1. amorphous InGaZnO4 of low density (5.53 g/cm³), In atom (bonded to 5 O; 3.18 Å from the defect) at interstitial H (charge -1; as H on metal; nearest metals In at 1.9 Å, In at 2.3 Å, Ga at 3.2 Å, In at 3.2 Å and In at 3.3 Å): r2SCAN (remark: such values missed their lab check, which had only other elements; a learned potential made the glass; usually not the lowest form at this charge) ¹¹⁵In C_Q -127 MHz, asymmetry ηQ of the quadrupole coupling tensor 0.60